IrRhZnGa (F$\bar{4}$3m, No. 216) by HSE06 => formation enthalpy -0.68 eV/atom
HgTa$_{2}$O$_{6}$ (P4$_{2}$/mnm, No. 136) by HSE06 => formation enthalpy -2.34 eV/atom
MgSn2HgSe4 (P2/m) by r²SCAN (remark: doubtful: it includes the strain energy of another functional's geometry) => formation enthalpy -0.56 eV/atom
BaCuO2 (P4/nmm) by r²SCAN => formation enthalpy -1.80 eV/atom
TlCuGa$_{2}$Te$_{4}$ (I$\bar{4}$2m, No. 121) by PBEsol => formation enthalpy -0.09 eV/atom
Sr2AgO2Cl (R-3m) by SevenNet-l3i5+D3(BJ) (machine-learned potential) => formation enthalpy -2.15 eV/atom
WSn$_{4}$C$_{5}$ (P3m1, No. 156) by r²SCAN+rVV10 => formation enthalpy 0.77 eV/atom
LuAl$_{2}$CNO (R$\bar{3}$m, No. 166) by PBEsol => formation enthalpy -1.63 eV/atom
Ni$_{3}$Cu$_{2}$Zn$_{3}$ (Immm, No. 71) by PET-OMat-S (machine-learned potential) => formation enthalpy -0.16 eV/atom
Ag$_{3}$InSnBi (R3, No. 146) by OFR2 (remark: doubtful: it includes the strain energy of another functional's geometry) => formation enthalpy 0.10 eV/atom
Al6N5P (R3) by WC (remark: doubtful: it includes the strain energy of another functional's geometry) => formation enthalpy -1.19 eV/atom
HfAuCu4 (F-43m) by PET-MAD-S 1.6 (machine-learned potential) => formation enthalpy -0.30 eV/atom